Formula  Method  Result
I-42m Cu2ZnSiTe4(001) on C2/c Li3TaO4(001)  r²SCAN+rVV10 with HSE06 band edges  VBO (Cu₂ZnSiTe₄ relative to Li₃TaO₄) 3.23 eV; CBO (Cu₂ZnSiTe₄ relative to Li₃TaO₄) -2.04 eV
R-3m MgAl2Se4(0001) on R-3c LaAlO3(0001)  r²SCAN+rVV10 with HSE06 band edges  VBO (MgAl₂Se₄ relative to LaAlO₃) 1.52 eV; CBO (MgAl₂Se₄ relative to LaAlO₃) -1.77 eV